* amorphous In-Ga-Zn oxide (In:Ga:Zn = 1:1:2), O atom (neighbours Zn at 1.90 Å (which has 2 O), Ga at 1.97 Å (5 O), Zn at 2.07 Å (3 O), Zn at 2.16 Å (5 O); 2.45 Å from the defect) at an O vacancy with one H 3.4 Å away (charge 0; as H on metal; the missing O was bonded to 1 Ga and 3 Zn; the metals nearest to the vacant site are Zn at 1.8 Å, Ga at 1.8 Å, Zn at 2.9 Å, Zn at 3.4 Å and Zn at 3.4 Å): HSE06 on r²SCAN geometries (remark: not checked against measurements; a learned potential made the glass; this form is never the stable one in HSE06) ¹⁷O isotropic hyperfine coupling constant -34.9 MHz, smallest-magnitude ¹⁷O A-tensor principal component -26.1 MHz, ¹⁷O hyperfine tensor eigenvalue of second-largest magnitude -26.4 MHz, principal ¹⁷O hyperfine coupling constant of largest magnitude -52.1 MHz
* amorphous ternary oxide containing gallium and zinc in a mole ratio of 2 to 1, O atom (neighbours Ga at 1.80 Å (which has 3 O), Zn at 1.98 Å (5 O), Zn at 1.98 Å (5 O); 2.04 Å from the defect) at an O vacancy with one H 3.6 Å away (charge 0; as H on metal; the missing O was bonded to 2 Ga and 1 Zn; the metals nearest to the vacant site are Ga at 1.6 Å, Ga at 1.8 Å, Zn at 2.1 Å, Ga at 3.2 Å and Ga at 3.3 Å): HSE06 on r²SCAN geometries (remark: not checked against measurements; a learned potential made the glass; this form is never the stable one in HSE06) ¹⁷O isotropic hyperfine coupling constant -24.0 MHz, smallest-magnitude ¹⁷O A-tensor principal component -10.5 MHz, ¹⁷O hyperfine tensor eigenvalue of second-largest magnitude -10.8 MHz, principal ¹⁷O hyperfine coupling constant of largest magnitude -50.9 MHz
* a-InGaZnO₄ model prepared by cooling at 3 K/ps, O atom (neighbours Ga at 1.88 Å (which has 4 O), Ga at 1.92 Å (3 O), Ga at 1.96 Å (5 O); 5.45 Å from the defect) at an O vacancy holding one H (charge 0; as H on metal; the missing O was bonded to 1 In and 2 Ga; nearest metals Ga at 1.8 Å, Ga at 2.2 Å, In at 2.4 Å, In at 3.2 Å and In at 3.7 Å): HSE06 on r²SCAN geometries (remark: not checked against measurements; a learned potential made the glass; it may ionize in a larger cell; this form is never the stable one in HSE06) ¹⁷O isotropic hyperfine coupling constant -101 MHz, smallest-magnitude ¹⁷O A-tensor principal component -89.0 MHz, ¹⁷O hyperfine tensor eigenvalue of second-largest magnitude -89.0 MHz, principal ¹⁷O hyperfine coupling constant of largest magnitude -124 MHz
* amorphous ternary oxide containing gallium and zinc in a mole ratio of 1 to 5, O atom (neighbours Ga at 1.91 Å (which has 3 O), Zn at 2.01 Å (4 O), Zn at 2.09 Å (4 O), Zn at 2.11 Å (4 O); 3.04 Å from the defect) at an O vacancy holding one H (charge 0; as H on metal; the missing O was bonded to 1 Ga and 2 Zn; nearest metals Ga at 1.6 Å, Zn at 1.9 Å, Zn at 1.9 Å, Zn at 2.9 Å and Ga at 3.2 Å): HSE06 on r²SCAN geometries (remark: not checked against measurements; a learned potential made the glass; it may ionize in a larger cell; this form is never the stable one in HSE06) ¹⁷O isotropic hyperfine coupling constant -53.4 MHz, smallest-magnitude ¹⁷O A-tensor principal component -41.8 MHz, ¹⁷O hyperfine tensor eigenvalue of second-largest magnitude -42.3 MHz, principal ¹⁷O hyperfine coupling constant of largest magnitude -76.1 MHz
* amorphous ternary oxide containing gallium and zinc in a mole ratio of 1 to 1, O atom (neighbours Ga at 1.84 Å (which has 3 O), Ga at 1.84 Å (4 O), Zn at 2.03 Å (4 O); 3.35 Å from the defect) at an O vacancy holding one H (charge 0; as H on metal; the missing O was bonded to 3 Ga; nearest metals Ga at 1.6 Å, Ga at 2.0 Å, Ga at 2.1 Å, Zn at 3.2 Å and Zn at 3.3 Å): DFT (r2SCAN) (remark: not checked against measurements; a learned potential made the glass; it may ionize in a larger cell; this form is never the stable one in HSE06) ¹⁷O isotropic hyperfine coupling constant -69.8 MHz, smallest-magnitude ¹⁷O A-tensor principal component -57.9 MHz, ¹⁷O hyperfine tensor eigenvalue of second-largest magnitude -58.2 MHz, principal ¹⁷O hyperfine coupling constant of largest magnitude -93.1 MHz
* amorphous ternary oxide containing indium and gallium in a mole ratio of 1 to 2, O atom (neighbours Ga at 1.84 Å (which has 4 O), Ga at 1.93 Å (5 O), Ga at 1.96 Å (3 O); 3.06 Å from the defect) at an O vacancy with one H 3.7 Å away (charge 0; as H on metal; the missing O was bonded to 3 Ga; the metals nearest to the vacant site are Ga at 1.8 Å, Ga at 1.9 Å, In at 2.7 Å, Ga at 2.9 Å and Ga at 3.8 Å): DFT (r2SCAN) (remark: not checked against measurements; a learned potential made the glass; this form is never the stable one in HSE06) ¹⁷O isotropic hyperfine coupling constant -66.7 MHz, smallest-magnitude ¹⁷O A-tensor principal component -57.8 MHz, ¹⁷O hyperfine tensor eigenvalue of second-largest magnitude -57.9 MHz, principal ¹⁷O hyperfine coupling constant of largest magnitude -84.6 MHz
* amorphous Ga2O3, O atom (neighbours Ga at 1.89 Å (which has 3 O), Ga at 1.91 Å (4 O), Ga at 1.92 Å (4 O); 3.58 Å from the defect) at an O vacancy holding one H (charge 0; as H on metal; the missing O was bonded to 4 Ga; nearest metals Ga at 1.7 Å, Ga at 2.2 Å, Ga at 2.2 Å, Ga at 2.3 Å and Ga at 3.4 Å): LAK on r²SCAN geometries (remark: not checked against measurements; a learned potential made the glass; this form is never the stable one in HSE06) ¹⁷O isotropic hyperfine coupling constant -92.0 MHz, smallest-magnitude ¹⁷O A-tensor principal component -81.0 MHz, ¹⁷O hyperfine tensor eigenvalue of second-largest magnitude -81.0 MHz, principal ¹⁷O hyperfine coupling constant of largest magnitude -114 MHz
* a-In–Ga–Zn–O with cation ratio In:Ga:Zn = 5:1:6, O atom (neighbours Zn at 2.00 Å (which has 4 O), In at 2.11 Å (5 O), In at 2.17 Å (5 O), In at 2.26 Å (4 O); 2.55 Å from the defect) at an O vacancy with one H 2.4 Å away (charge 0; as H on metal; the missing O was bonded to 2 In and 2 Zn; the metals nearest to the vacant site are In at 1.8 Å, In at 2.0 Å, In at 2.5 Å, Zn at 2.5 Å and Zn at 2.8 Å): HSE06 on r²SCAN geometries (remark: not checked against measurements; a learned potential made the glass; it may ionize in a larger cell; this form is never the stable one in HSE06) ¹⁷O isotropic hyperfine coupling constant -43.2 MHz, smallest-magnitude ¹⁷O A-tensor principal component -34.4 MHz, ¹⁷O hyperfine tensor eigenvalue of second-largest magnitude -34.8 MHz, principal ¹⁷O hyperfine coupling constant of largest magnitude -60.3 MHz